DFT results

Si(100)-(2×1), with one H on each dimer atom, C atom (in C8H11O2Si; bonded to 3 H and O; one of 2 alike) of the adsorbed product of the step Si-H* + SiPh(OMe)3 → Si-SiPh(OMe)2* + MeOH, coverage 0.85 per nm² by HSE06 ΔSCF on r2SCAN+rVV10 geometries (remark: its lab check passed, but had no case like this; the product may have lower forms) => EB(C 1s) (adsorbate-free surface E_vac = 0, calibrated to one experimental line) 291.21 eV
uncovered (111) face of copper, C atom (bonded to 3 H and Si; one of 3 alike) of intact adsorbed SiMe3Cl, adsorbed at a surface density of 1.14 × 10¹⁴ per cm² by PBEsol ΔSCF on r2SCAN+rVV10 geometries (remark: its lab check passed, but had no case like this; the hole is probably overscreened in this small cell) => carbon 1s electron binding energy below the Fermi level after calibration against a single experimental peak 284.32 eV
a-InGaZnO4 functionalized with OH at 6.9 groups/nm², C atom (in C2H6Al; bonded to 3 H and Al; one of 2 alike) of the adsorbed product of the step O-H* + AlMe3 → O-AlMe2* + CH4, adsorbed at a surface density of 0.86 × 10¹⁴ per cm² by PBEsol ΔSCF on r2SCAN+rVV10 geometries (remark: its lab check passed, but had no case like this; one small patch, and a learned potential made the glass; the surface is metastable, as it has a lower form; the product may have lower forms) => EB(C 1s) (adsorbate-free surface E_vac = 0, calibrated to one experimental line) 287.87 eV
(0001) face of beta-Si3N4 bearing 6.0 NH2 and 6.0 NH species per square nanometre, C atom (bonded to 3 H and Al; one of 2 alike) of intact adsorbed AlMe2Cl, adsorbed at a surface density of 0.67 × 10¹⁴ per cm² by HSE06 ΔSCF on r2SCAN+rVV10 geometries (remark: its lab check passed, but had no case like this) => EB(C 1s) (adsorbate-free surface E_vac = 0, calibrated to one experimental line) 287.21 eV